Calculated properties

compound; space group; functional; result; experimental value
Li2Fe3SbO8; Cc; r2SCAN+U; energy of formation -1.82 eV/atom; -
KLaPdO3; C2/m; DFT-HSE06; calculated least direct gap 2.57 eV; -
Li4BeTeBr4; P3m1; DFT-r2SCAN; energy above competing phases 33 meV/atom; -
TiNbHg8; Pm-3m; DFT-r2SCAN; "shear modulus 16 GPa; Young's modulus 43 GPa"; -
La2NiCoO6; P-1; r2SCAN+U; net moment 0.50 μB/atom; -
K3Zn2F7; I4/mmm; r2SCAN+rVV10; "mean linear thermal expansion at 300 K in the full quasi-harmonic approximation by r2SCAN 20.3 10⁻⁶/K; share of the positive part of the expansion at 300 K that modes with a negative Grüneisen parameter cancel, by r2SCAN 2 %"; -
EuPtH3; Pm-3m; DFT-r2SCAN; "density 10.65 g/cm³; cohesive energy 3.61 eV/atom; states at Fermi level 0.17 per eV per atom"; -
SrB6O4N4; C2; DFT-r2SCAN; energy of formation -2.08 eV/atom; -
SrCaGe; Pnma; DFT-PBE; net moment 0.00 μB/atom; -
ZrIr4Be; I4/mmm; DFT-r2SCAN; volume 13.9 Å³/atom; -
Dy2RhHg; Fm-3m; DFT-r2SCAN; "density 11.71 g/cm³; energy above competing phases 72 meV/atom; states at Fermi level 0.60 per eV per atom"; -
Sr2ZrReO6; C2/m; DFT-r2SCAN; net moment 0.00 μB/atom; -
Y4FeGa12; Im-3m; DFT-PBE; energy of formation -0.54 eV/atom; -
Rb2KCrO4; P21; r2SCAN+U; mass that the first step gives off as O2 2.0 %; -
gamma-trititanium pentaoxide; -; DFT-PBE; energy of formation -2.94 eV/atom; Ti3O5 (C2/m): formation enthalpy = -2500 kJ/mol (298 K)
Ni8H; Fm-3m; DFT-r2SCAN; "largest atomic moment 0.86 μB; magnetisation 0.73 T; size of the spin polarisation at Fermi level 79 %; lead of parallel spins over the best other order 91 meV per magnetic atom"; -